formula & symmetry & system & theory & remark & result \\
\hline
amorphous InGaZnO$_4$ cooled from the melt at 270 K/ps & - & O atom (bonded to 2 In, 1 Ga and 1 Zn; 3.98 Å from the defect) at interstitial H (charge -1; as H on metal; nearest metals In at 1.8 Å, In at 1.9 Å, In at 2.6 Å, Zn at 3.2 Å and In at 3.6 Å) & DFT (r2SCAN) & such values missed their lab check; a learned potential made the glass; usually not the lowest form at this charge & ¹⁷O quadrupole coupling constant (C_Q) -3.37 MHz; EFG asymmetry parameter η 0.76 \\
GaAs & - & B incorporated on the Ga sublattice (B$_\text{Ga}$), charge 0, atom: As with 1 B at 2.17 Å and 3 Ga at 2.49 Å, 2.2 Å from the defect & DFT (r2SCAN) & - & ground-state Bader charge of As -0.54 e; shift in the QTAIM atomic charge of As from its value in the defect-free crystal 0.13 e \\
gas-phase dissociation MgEtCl → MgEt + Cl & - & - & PBE0-D3(BJ)//ωB97X-D3(BJ) & not checked against measurements & bond dissociation energy (BDE) at 0 K 4.72 eV \\
the aqueous oxidation of the Si-H bond of Si(BH3⁻)(SiH3)(OH)-H (a cluster model of silicon with boron) by H2O2 & - & 3 further explicit waters, etchant at 1 mol/L, one-step oxidation & ωB97M-V/SMD//B3LYP-D4 & this method missed its lab check & complexation free energy at 25 °C (reactant complex minus separated reactants) 24.6 kJ/mol; relative Gibbs energy of the post-reaction complex (25 °C, separated reactants as zero) -419.8 kJ/mol \\
(2×1)-reconstructed Si(100) surface with each dimer atom capped by one H & - & C atom (in C11H21O2; bonded to H, O and 2 C) of reacted 2,2,6,6-tetramethyl-3,5-heptanedione (enol) (turned into C11H21O2 (with H from the slab, on Si)), adsorbate coverage of 0.42 per nm² & HSE06 ΔSCF on r²SCAN+rVV10 geometries & not checked against measurements; other products may be lower & core-level C 1s binding-energy shift (relative to C bonded to O and 2 C in gaseous Hthd, 1.25, 1.43 and 1.53 Å from its heavy neighbours) -1.68 eV \\
copper cluster (n = 4) on a monolayer MoS$_2$ support & - & lowest-energy structure found, unreacted with the surface & HSE06+D3(BJ)//r²SCAN+rVV10 & the same calculation in r2SCAN+rVV10 missed its lab check & energy gain per atom on clustering of isolated adatoms (positive if clustering is favourable) 0.60 eV; mean adsorption energy per atom relative to free atoms (positive = exothermic) 2.06 eV; energy to split into supported clusters of 2 and 2 atoms 1.48 eV \\
a 3-atom In cluster on TiN(111), with a full layer of O in the places of the next N & - & unreacted with the surface & r²SCAN+rVV10 & this method missed its lab check; an idealized termination & energy of the heaped or upright form less the flat-lying form 1.22 eV \\
monoclinic (P21/c) ZrO$_2$ with La on 6.25% and Ti on 3.12% of cation sites and compensating vacancies on 1.56% of O sites & - & stress-free, Zr$_{29}$La$_2$TiO$_{63}$ SQS supercell, one configuration & hybrid DFT (HSE06) & not checked against measurements & average high-frequency dielectric constant ε$_∞$ 4.48 \\
unsupported 6-cation-layer (001) slab cleaved from ferroelectric o-HfO$_2$ (Pca21) & - & polar axis ∥ c, adsorbate-free, P+ and P− faces refer to the as-cut slab & r²SCAN on r²SCAN+rVV10 geometries & not checked against measurements; the film left that phase as it relaxed, and what it became depends on the search & surface excess energy per unit area relative to the parent crystal, averaged over both sides 1.570 J m-2; energy with respect to the bulk monoclinic (P21/c) phase 489.5 meV per cation; vacuum-level shift on going from the negatively to the positively polarised face 0.00 eV \\
Ru & P63/mmc & free-standing 0.85 nm thick (0001) film, 4 atomic layers, 300 K, current along [1-100] & PBEsol + non-self-consistent spin-orbit coupling on rescaled r²SCAN geometries & not checked against measurements & ballistic electrical conductance per unit width with a rigid -0.2 eV shift of the Fermi level 20.0 G₀/nm; ballistic electrical conductance per unit width with a rigid -0.1 eV shift of the Fermi level 19.5 G₀/nm; ballistic electrical conductance per unit width with a rigid +0.1 eV shift of the Fermi level 19.9 G₀/nm; ballistic electrical conductance per unit width with a rigid +0.2 eV shift of the Fermi level 17.4 G₀/nm \\
OH-terminated amorphous SiO$_2$ (4.1 OH nm⁻²) & - & reaction O-[C5H13O2Si]* + Mo(NtBu)2(NMe2)2 → O-Mo(NtBu)2(NMe2)* + [C5H13O2Si]NMe2 (Mo(NtBu)2(NMe2)2 = bis(tert-butylimido)bis(dimethylamido)molybdenum) at a full inhibitor layer of trimethoxy(propyl)silane (bound by Si(nPr)(OMe)3 + H* → SiC5H13O2* + CH4O; 2.8 per nm²), in-plane cell area 1.45 nm², pressure of the gas 10 Pa & transition-state theory on HSE06-D3(BJ)//r²SCAN+rVV10 & not checked against measurements; from a constrained structure, not a true saddle; one patch of a glass that a learned potential made; the slab has a lower form; with estimated vibrations & activation energy of the reaction from the adsorbed state, from the local Arrhenius slope at 250 °C 5.12 eV; log10 of the surface reaction rate constant relative to the adsorbed state, k in s⁻¹, T = 250 °C -41.6; lg of the reactive collision probability at the surface at 250 °C -54.6 \\
amorphous In2O3 & - & O atom (bonded to 4 In; 3.71 Å from the defect) at interstitial H (charge -1; as H on metal; nearest metals In at 1.8 Å, In at 2.0 Å, In at 2.2 Å, In at 3.0 Å and In at 3.4 Å) & DFT (r2SCAN) & not checked against measurements; a learned potential made the glass; usually not the lowest form at this charge; includes a lasting rearrangement of the glass; without the cell's charged background, about 0.2 eV higher per unit of positive charge; with the core hole its sign may differ & initial-state O 1s core-level shift (CLS) from the mean O binding energy in the defect-free film 0.19 eV; initial-state O 1s core-level binding energy shift relative to the same atom in the defect-free structure -0.02 eV \\
Ag in place of one Si atom in the top plane of the Si-terminated MnP-type RhSi(011) surface & - & c > a > b cell setting & rev-vdW-DF2 & this method missed its lab check on pure metals & substitution energy of Ag for Si relative to bulk Ag and bulk Si 1.72 eV; solute segregation energy (zero at the corresponding site 4.2 Å deep, negative where this site is more stable) -1.70 eV \\
Ta–O bond-breaking step in the wet etching of Ta$_2$O$_5$ (modeled by the TaO(OH)$_2$-OTaO(OH)$_2$ cluster) by CH3COOH(aq) & - & 3 additional explicit water molecules, 1 M etchant, pathway in which the metal first binds the incoming group & B3LYP-D4/C-PCM & this method missed its lab check; the metal has fewer neighbors than in many solids, so may react far more easily than its film; the metal may hold too few waters; ωB97M-V's barriers on metals are below measured ones; forms with a further bridge, which can be much lower, were left out & rise in G at 25 °C evaluated between the same two points as the ωB97M-V barrier 76.1 kJ/mol \\
non-crystalline In-Zn oxide of metal composition In:Zn = 1:1 & - & O atom (bonded to 3 In and 1 Zn; to 2 In and 1 Zn without the defect; 3.67 Å from the defect) at an O vacancy holding two H (charge +2; as one H on metal and a hydroxyl; the missing O was bonded to 4 In; nearest metals In at 2.0 Å, In at 2.1 Å, In at 2.4 Å, In at 2.6 Å and In at 3.5 Å) & DFT (r2SCAN) & such values missed their lab check; a learned potential made the glass & ¹⁷O quadrupole coupling constant (C_Q) 2.67 MHz; EFG asymmetry parameter η 0.23 \\
the gas-phase dissociative ionization e⁻ + Cu(OEt) → Cu + OEt⁺ (rearranged) + 2 e⁻ & - & - & ωB97M-V//ωB97X-D3(BJ) & not checked against measurements & minimum energy thermochemically required for the reaction at 0 K 8.76 eV \\
Si0.5Ge0.5(100)-(2×1), with one F on each dimer atom & - & etch step (*Si)2GeF2 + F2(g) → (*Si)GeF3 + *SiF (F2 breaking the Ge-Si back bond; once the site has reacted with 1 F2), at a site where one Ge atom starts bonded to F at 1.72, F at 1.77, Si at 2.39, Si at 2.40 Å, 1.22 nm² cell & rev-vdW-DF2//r²SCAN+rVV10 & not checked against measurements; one random arrangement of the alloy & reaction energy from the separated reactants to the product -6.17 eV; reaction energy relative to the separated reactants, at the most favorable site found -6.48 eV \\
MoF$_3$* on Mo(111) & - & - & optB88-vdW//rev-vdW-DF2 & the same calculation in rev-vdW-DF2 missed its lab check on binding energies & harmonic Gibbs free energy of adsorption at 10 Pa and 200 °C -4.64 eV; harmonic Gibbs free energy of adsorption at 10 Pa and 300 °C -4.35 eV; harmonic Gibbs free energy of adsorption at 10 Pa and 400 °C -4.07 eV \\
a-InGaZnO (In:Ga:Zn = 1:4:1) & - & Zn atom (neighbours O at 1.92, 1.96, 2.03 and 2.28 Å; nearest metal Ga at 2.90 Å), defect-free, melt-quenched sample 1 & LAK ΔSCF on r²SCAN geometries & not checked against measurements; a learned potential made the glass & Zn 2p core-level binding energy shift relative to the Zn average in the defect-free film 0.45 eV \\
B + Pt system (two neutral atoms in free space) & - & lowest state found, E(AB) − E(A) − E(B) & scalar-relativistic ωB97M-V & not checked against measurements; lacks spin-orbit coupling, which matters here & E$_{int}$ at R = 1.4 Å -1.452 eV; E$_{int}$ at R = 1.5 Å -3.624 eV \\
interstitial oxygen in amorphous indium gallium zinc oxide (In:Ga:Zn = 2:1:1) & - & at a site where it rests at charge 0 as a peroxide ion, with O bonded to Zn at 2.09 Å, Zn at 2.13 Å, In at 2.36 Å, and O bonded to Ga at 1.95 Å, Zn at 2.08 Å, In at 2.36 Å & hybrid DFT (HSE06) & a learned potential made the glass; not checked against measurements, and a related check on crystals missed; a single hole may be bound too weakly; one site in one model; includes a lasting rearrangement of the glass & (0/1-) level's depth below the conduction band minimum 0.46 eV; (1-/2-) level's depth below the conduction band minimum 1.49 eV; (0/1-) level relative to the valence band maximum 1.93 eV; (1-/2-) level relative to the valence band maximum 0.90 eV \\
Ge(OH)$_3$-NHGe(OH)$_3$ + H2O reaction (aq, Ge–N cleavage, cluster model of oxidized Ge nitride surface) & - & associative mechanism, in pure water, 3 extra water molecules treated explicitly & ωB97M-V/SMD//B3LYP-D4 & this method missed its lab check & electronic energy of the reactant complex relative to the isolated reactants -51.2 kJ/mol; electronic energy of the Ge–O bond-forming first transition state with respect to the separated reactants -2.2 kJ/mol; electronic energy of INT1 (adduct) relative to the isolated reactants -23.2 kJ/mol; ΔE(TS2, 2 H transfers) relative to separated reactants -1.7 kJ/mol; electronic energy of the second intermediate (adduct) relative to the isolated reactants -70.9 kJ/mol; relative electronic energy of TS3 (Ge-N scission, separated reactants set to zero) -48.1 kJ/mol \\
solid Sn(C6H6NSe)(Me)2Cl (C6H6NSe has SMILES Cc1cccnc1[Se-]) & - & molecular crystal, sp. gr. P21/c, Z(primitive) = 4 & r²SCAN-D4//rev-vdW-DF2 & the same calculation in rev-vdW-DF2 missed its lab check on differences between like compounds & static sublimation energy without vibrational contributions 103.8 kJ/mol; heat of sublimation at 298 K (approximated as static energy − 2RT) 98.8 kJ/mol; ΔE$_{disp}$ (D4 part of the static sublimation energy) 58.2 kJ/mol \\
gaseous P(vinyl)2⁻ & - & singlet, anion of: divinylphosphorus & ωB97X-D3(BJ) & - & Hirshfeld partial charge on phosphorus -0.26 e; Hirshfeld charge on each vinyl ligand -0.37 e \\
SiOCH$_3$* on Si-terminated NbSi$_2$(10$\bar{1}$2) & - & - & optB88-vdW//rev-vdW-DF2 & the same calculation in rev-vdW-DF2 missed its lab check & formation energy relative to CH$_4$(g), H$_2$O(g), SiH$_4$(g) and H$_2$(g) -0.42 eV \\
reaction BCl* + H* → HCl* + B* on Rh(211) & - & - & harmonic transition-state theory on optB88-vdW//rev-vdW-DF2 & the same calculation in rev-vdW-DF2 missed its lab check on barriers; freeing the products takes more than this barrier; probably too high; only an estimate, as no saddle converged; a reactant or product has no intact minimum & log10 of the site-normalized forward rate constant in s⁻¹ at unit coverages, 200 °C 1.6; log10 of the site-normalized forward rate constant in s⁻¹ at unit coverages, 300 °C 3.9; log10 of the site-normalized forward rate constant in s⁻¹ at unit coverages, 400 °C 5.5 \\
Si–H bond breaking by F⁻ attack on Si(GeH$_3$)F$_2$-H in water (cluster model for SiGe) & - & 3 added explicit waters, c(etchant) = 1 mol/L, along the associative path & ωB97M-V/SMD//B3LYP-D4 & this method missed its lab check; the change with temperature is unreliable & Gibbs energy of activation at 80 °C taken as the largest increase from the reactants or any preceding minimum 83.4 kJ/mol; log10 k (Eyring, per bond, k in s⁻¹, 80 °C, 1 M etchant) 0.5 \\
amorphous In-Ga oxide (In:Ga = 2:1) & - & O atom (bonded to 3 In and 1 Ga; 3.28 Å from the defect) at interstitial H (charge -1; as a hydroxyl; nearest metals Ga at 2.4 Å, In at 2.5 Å, Ga at 2.6 Å, In at 2.6 Å and In at 2.7 Å) & DFT (r2SCAN) & not checked against measurements; a learned potential made the glass; metals trap two of the electrons, and in HSE06 such forms are almost never as stable as charge +1; without the cell's charged background, about 0.2 eV higher per unit of positive charge; with the core hole its sign may differ & initial-state O 1s core-level shift (CLS) from the mean O binding energy in the defect-free film 0.34 eV; initial-state O 1s core-level binding energy shift relative to the same atom in the defect-free structure 0.14 eV \\
Re(0001) with 3.8 Br/nm² on the terrace & - & etch step *ReBr2 + *Br → ReBr3(g) (the Re is an adatom, and takes Br from the terrace), 1.05 nm² supercell & r²SCAN+rVV10 & not checked against measurements; other bonds change too; the open-shell product is less sure & effective activation energy E$_a$,eff (largest uphill climb from any state to a later one, desorption included) 6.57 eV \\
non-crystalline In-Zn oxide of metal composition In:Zn = 1:2 & - & Zn atom (bonded to 4 O; 2.57 Å from the defect) at interstitial H (charge +1; as a hydroxyl; nearest metals Zn at 2.4 Å, Zn at 2.6 Å, Zn at 2.6 Å, In at 2.7 Å and Zn at 2.8 Å) & DFT (r2SCAN) & not checked against measurements; a learned potential made the glass; without the cell's charged background, about 0.2 eV higher per unit of positive charge; with the core hole its sign may differ & initial-state Zn 1s core-level shift (CLS) from the mean Zn binding energy in the defect-free film 0.19 eV; initial-state Zn 1s core-level binding energy shift relative to the same atom in the defect-free structure 0.16 eV \\
Al$_7$BN$_8$ & Cm, no. 8 & vanadium incorporated on the Al sublattice, ordered alloy, Wyckoff position 4b coordinated by 4 N atoms at 1.90 Å on average, in the growth limit that minimizes the defect formation energy, with V and Al chemical potentials of -1.68 and -2.23 eV referenced to the pure elements & r²SCAN with HSE06 band edges & the host itself is unstable; the chemical potentials are unsure; not checked against measurements & E$_f$(q = +2, E$_F$ = E$_{VBM}$) -3.56 eV; E$_f$(q = +1, E$_F$ = E$_{VBM}$) -1.28 eV; E$_f$(q = 0, E$_F$ = E$_{VBM}$) 1.31 eV; E$_f$(q = -1, E$_F$ = E$_{VBM}$) 5.52 eV; E$_f$(q = -2, E$_F$ = E$_{VBM}$) 10.34 eV; defect formation energy at mid-gap 1.26 eV \\
amorphous MoO$_3$ with 4.1 × 10¹⁴ OH/cm² (model of Mo native oxide) & - & reaction O-H* + MoO2Cl2 → O-MoO2Cl* + HCl at a full inhibitor layer of aniline (bound by aniline + OH* → C6H6N* + H2O; 2.7 per nm²), less one molecule per cell,, surface cell area 1.46 nm² & HSE06-D3(BJ)//r²SCAN+rVV10 & not checked against measurements; from a constrained structure, not a true saddle; one patch of a glass that a learned potential made & saddle-point energy relative to the isolated reactants 0.00 eV; change in transition-state energy on inhibition, inhibited minus uninhibited, most favourable site on each surface -0.26 eV \\